| crystal | space group | functional | mean atomic volume [Å3/atom] |
|---|---|---|---|
| HfV4O12 | R3c, No. 161 | HSE06 | 16 |